Calculated properties

formula; case; functional; remark; result
thermal ALD of CoAl on Al/Co-terminated CoAl(110) from Co(Me-amd)2, then Al(CH3)3; doses: 10 Pa for 2 s then 100 Pa for 10 s, with 5 s purges, Me-amd: N,N'-dimethylacetamidinate; a mean-field microkinetic model on rev-vdW-DF2 (worse than guessing on published processes); "this model missed its lab check; the model has no sink for the precursor's carbon, so any that stays limits growth; no growth of CoAl, with solid C favoured; that may be false, as this functional puts deposition too far uphill; not yet steady"; "net areal density of Al atoms added per cycle at 200 °C 0.068 atoms/nm²; net areal density of Co atoms added per cycle at 200 °C 0.00 atoms/nm²"
thermal atomic layer deposition of RuAl from RuCl4, followed by Al(CH3)3 and then H2, on the Al-terminated RuAl(100) surface; doses: 10 Pa for 2 s then 100 Pa for 10 s then 100 Pa for 10 s, with 5 s purges; a mean-field microkinetic model on RPBE//rev-vdW-DF2 (worse than guessing on published processes); "this model missed its lab check; growth from the precursor alone may be false; saturation is unsure, as dense layers rebuild the surface; self-limited growth, off the film's composition"; "net areal density of Al atoms added per cycle at 400 °C 0.00 atoms/nm²; net areal density of Ru atoms added per cycle at 400 °C 1.7 atoms/nm²"